Task: estimate the DFT-r2SCAN result for AgGa2Al (space group P3m1, #156).
Answer: volume-normalized absorption cross section of a small nanosphere in water (400–700 nm) 5.2 μm²/μm³ and volume-normalized absorption cross section of a small nanosphere in water (700–1350 nm) 1.1 μm²/μm³